DFT results

Q: What does LAK on r2SCAN geometries give for an O atom (bonded to 1 In and 2 Ga; 2.77 Å from the defect) at an O vacancy (charge +2; the missing O was bonded to 1 In and 2 Ga; nearest metals Ga at 2.5 Å, In at 2.7 Å, In at 3.4 Å, Ga at 3.6 Å and Ga at 3.7 Å) in amorphous In-Ga oxide (In:Ga = 1:5) (remark: such values missed their lab check; a learned potential made the glass; includes a lasting rearrangement of the glass)?
A: The ¹⁷O QCC (C_Q) is 5.92 MHz.

Q: What does r2SCAN+rVV10 give for a bilayer of GaSe-type GaInS2 (S-Ga-In-S from the bottom) on GaSe-type GaInS2 (S-In-Ga-S from the bottom) in AbbA CbbC stacking (anion positions in capital letters, lowest atomic plane first) (remark: not checked against measurements)?
A: The energy relative to AbbA BaaB stacking is 1.51 meV per unit cell, the interlayer distance between facing atomic planes is 3.091 angstrom, the in-plane rigid-layer mode frequency is 16.4 cm-1 and the ω_LBM (rigid layers) is 26.7 cm-1.

Q: What does RPBE on rescaled r2SCAN geometries give for C trapped at a vacancy of Ta in TaSi2 (P6222) (C next to 4 Si) (remark: not checked against measurements)?
A: The vacancy trapping energy of interstitial carbon neglecting zero-point energy (positive when trapping is favorable) is 0.93 eV and the vacancy trap binding energy for the carbon interstitial (attraction positive, r2SCAN ZPVE included) is 0.95 eV.

Q: What does HSE06 on r2SCAN geometries give for a Zn atom (bonded to 4 O; 2.70 Å from the defect) at interstitial H (charge -1; as a hydroxyl; nearest metals Ga at 2.5 Å, Zn at 2.6 Å, Zn at 2.7 Å, Ga at 2.7 Å and Ga at 3.6 Å) in amorphous gallium-zinc oxide (1:1 Ga:Zn) (remark: such values missed their lab check; a learned potential made the glass; metals trap two of the electrons; includes a lasting rearrangement of the glass)?
A: The ⁶⁷Zn C_Q is -18.4 MHz.

Task: estimate the RPBE on r2SCAN geometries result for an Sn atom inserted into amorphous Ru50Zr50 (initially placed in the largest voids and relaxed, averaged over sites) (remark: not checked against measurements; a learned potential made the glass).
Answer: insertion energy relative to bulk Sn -0.24 eV

Task: estimate the ωB97M-V//r2SCAN+rVV10 result for acetic acid adsorbed on bare α-Al2O3(1-102) (0.82 intact molecules per nm²) (remark: at best metastable, as a reacted form is lower in r2SCAN+rVV10).
Answer: adsorption energy (negative if bound) -2.04 eV

Task: estimate the r2SCAN-D4//ωB97X-D3(BJ) result for the gas-phase reaction WClF5 + HCl → WCl2F4 + HF (remark: the same calculation in ωB97M-V missed its lab check on activation energies).
Answer: enthalpy barrier at 298 K with respect to the free reactants on the singlet potential energy surface 89.8 kJ mol⁻¹

Q: What does HSE06 ΔSCF on r2SCAN geometries give for a Zn atom (neighbours O at 1.90, 1.98 and 1.98 Å; H at 1.67 Å; nearest metal Zn at 2.82 Å; 1.67 Å from the defect) at an O vacancy holding one H (charge +1; as H on metal; the missing O was bonded to 1 In and 3 Zn; nearest metals Zn at 1.8 Å, In at 2.1 Å, Zn at 2.5 Å, Zn at 2.6 Å and Zn at 2.9 Å) in amorphous indium-zinc oxide (1:3 In:Zn) (remark: not checked against measurements; a learned potential made the glass; without the cell's charged background, about 0.2 eV higher per unit of positive charge)?
A: The Zn 2p XPS binding energy shift vs. the mean over Zn atoms in the defect-free film is 0.17 eV.

Q: What does r2SCAN molecular dynamics give for a recoiling As atom in ordered In0.5Ga0.5As (CuAu-ordered zinc blende structure, bonded to 2 Ga and 2 In, 144-atom cell at 0 K, kicked along [1 -0.15 -0.7], 42° from pointing at a bonded neighbour, on a line that passes 1.1 Å from the As atom 4.2 Å ahead, one trajectory after a recoil of 15.7 eV)?
A: The distance between the recoiling atom and its original site 676.29 fs into the recoil is 5.26 angstrom and the distance between the recoiling atom and its original site 1013.79 fs into the recoil is 5.18 angstrom.

Q: What does HSE06 give for B on C's site next to a vacancy of Si in 4H-SiC (P63mc) (on the hexagonal site of Si and the quasi-cubic site of C, net spin 1 μB at charge +2 and 0 μB at charge +1, in a metastable form at charge +1) (remark: it has rearranged away from the named sites; a lower state was found; one charge is never the lowest (negative U); the same atoms are lower as another defect; such values missed their lab check)?
A: The Franck–Condon energy E_FC in final charge state +2, from the ground-state geometry of initial charge state +1 is 0.30 eV, the dimensionless Huang–Rhys coupling constant S for the defect relaxing in charge state +2 from its charge +1 geometry is 4.9, the accepting-mode phonon energy ħΩ for charge state +2, along the +2/+1 configuration coordinate is 51 meV, the Franck–Condon energy E_FC in final charge state +1, from the ground-state geometry of initial charge state +2 is 0.35 eV, the dimensionless Huang–Rhys coupling constant S for the defect relaxing in charge state +1 from its charge +2 geometry is 5.6 and the accepting-mode phonon energy ħΩ for charge state +1, along the +2/+1 configuration coordinate is 55 meV.

Task: estimate the r2SCAN on r2SCAN+rVV10 geometries result for a Si atom (bonded to 4 O, and to O of the surface) of intact adsorbed Si(OEt)4 on hydroxylated m-ZrO2(-111) at a bridging OH coverage of 4.5 nm⁻² (adsorbate coverage of 0.75 per nm²) (remark: a bond of the surface opens).
Answer: Q_Bader of Si (ground state) 3.20 e, Bader charge of Si with the core hole (hole charge included) 3.31 e and Bader electrons gained by the adsorbate upon core-hole creation (overestimates the charge transfer) 0.28

Q: What does PBEsol on HSE06 geometries give for a Mn substitutional on Al in AlN (charge -1, spin 5/2, about C3v symmetry, nucleus: Al with 4 N at 1.84 to 1.91 Å, 3.08 Å from the atom with the most spin, mean of 3 alike) (remark: the isotropic part lacks core polarization)?
A: The a_iso(²⁷Al) is 2.54 MHz and the b(²⁷Al) = (A_∥ − A_iso)/2 is 0.57 MHz.

Task: estimate the PBEsol ΔSCF on r2SCAN+rVV10 geometries result for an O atom (in O2; bonded to O, and to Ge of the surface; one of 2 alike) of reacted O3 (split into O (on Ge) and O2 (on Ge)) on Ge(100)-(2×1):H,OH with one of each on every dimer and all OH along the same edge of the row (adsorbate coverage of 0.78 per nm²) (remark: not checked against measurements; other products may be lower; less sure, as electrons probably drifted into a level that the hole pulls down).
Answer: chemical shift ΔE_b of the oxygen 1s binding energy relative to oxygen bonded to oxygen in O3 vapour -5.58 eV

Task: estimate the r2SCAN result for an O atom (bonded to 2 Ga and 2 Zn; 3.94 Å from the defect) at interstitial H (charge -1; as H on metal; nearest metals Ga at 1.6 Å, Zn at 2.1 Å, In at 2.8 Å, Zn at 3.0 Å and Zn at 3.2 Å) in a-InGaZnO (In:Ga:Zn = 1:2:1) (remark: not checked against measurements; a learned potential made the glass; usually not the lowest form at this charge; without the cell's charged background, about 0.2 eV higher per unit of positive charge; with the core hole its sign may differ).
Answer: initial-state O 1s core-level binding energy shift relative to the O average in the defect-free film 0.13 eV and ΔE_B(O 1s, initial state) with respect to the same site in the defect-free cell -0.20 eV

Q: What does PBEsol give for the band of the C-H stretch of CH bonded to two C and W (mixed with the C-H stretch of CH bonded to two C and two W; 2 modes per cell) at the reacting site after the step RuCp2 → Ru(C5H5)* + C5H5* on bare tungsten (110) substrate (cell area 1.1 nm²) (remark: such values missed their lab check in r2SCAN+rVV10; the product may have lower forms)?
A: The intensity-weighted average harmonic wavenumber is 3087 cm-1.

Task: estimate the r2SCAN result for AlAs (F-43m, No. 216) (constant hydrostatic P = −2 GPa, tension ∥ [111], other σ_ij relaxed, σ and ε referenced to the state under P alone).
Answer: relative change in volume ΔV/V_0 under 15% tensile strain 11.9 % and relative change in volume ΔV/V_0 under 17.5% tensile strain 14.4 %